At the r2SCAN level, cubic FrY3F10 (francium yttrium fluoride) (space group Fm-3m, cubic) (at 600 kelvin) shows a phononic part of the thermal conductivity of 1.7 W m⁻¹ K⁻¹, a lattice thermal conductivity without isotope scattering of 1.7 W m⁻¹ K⁻¹, a lattice contribution to the thermal conductivity with 100 nm grains of 1.5 W m⁻¹ K⁻¹, a lattice component of thermal diffusivity of 0.61 mm²/s, an isochoric volumetric heat capacity of 2.78 MJ/(m³ K) and a heat-capacity-weighted anharmonic linewidth-to-frequency ratio in percent of 5.4.
At the r2SCAN level, tetragonal MgZrPd2Bi2 intermetallic (space group I-42d, tetragonal) (at 600 kelvin) (remark: metallic, and in good metals electrons carry most of the heat; the lattice part leaves out scattering by electrons, so may be too high) shows a phononic part of the thermal conductivity of 2.3 W m⁻¹ K⁻¹, a lattice thermal conductivity without isotope scattering of 2.3 W m⁻¹ K⁻¹, a lattice contribution to the thermal conductivity with 100 nm grains of 1.6 W m⁻¹ K⁻¹, a lattice component of thermal diffusivity of 1.3 mm²/s, an isochoric volumetric heat capacity of 1.81 MJ/(m³ K) and a heat-capacity-weighted anharmonic linewidth-to-frequency ratio in percent of 2.4.